[LDA] CuBiNF (P3m1, No. 156) (remark: doubtful: it includes the strain energy of another functional's geometry): formation enthalpy = -0.31 eV atom⁻¹